Calculated properties

r²SCAN run on YGeSbO5 (Pbca) finished: V_zz(Y) = -2.93 ×10²¹ V/m², EFG asymmetry parameter η at the Y site = 0.80, V_zz(Ge) = -3.40 ×10²¹ V/m², EFG asymmetry parameter η at the Ge site = 0.60, Ge NQCC (absolute value) = 16.1 MHz, Ge NQR frequency ν_NQR (highest line) = 2.61 MHz
r²SCAN run on SrPt2ZnIn (I-4m2) finished: Zn NQCC (absolute value) = 2.38 MHz, Zn NQR frequency ν_NQR (highest line) = 0.715 MHz, V_zz(In) = -1.20 ×10²¹ V/m², EFG asymmetry parameter η at the In site = 0.00, In NQCC (absolute value) = 22.4 MHz, In NQR frequency ν_NQR (highest line) = 3.73 MHz